{"formula": "tetragonal KH4Cl5", "sg": "I-42m", "xc": "HSE06", "theoretical electronic band gap [eV]": 7.0}
{"formula": "orthorhombic NaLiBr2", "sg": "Pmc21", "xc": "HSE06", "theoretical electronic band gap [eV]": 5.6}